We ran DFT (PBEsol) on the (1 0 1) face of Ni$_2$B (dinickel boride) in I4/mcm (4.8 Å film) and found that its E$_{surf}$ is 2.62 J m⁻².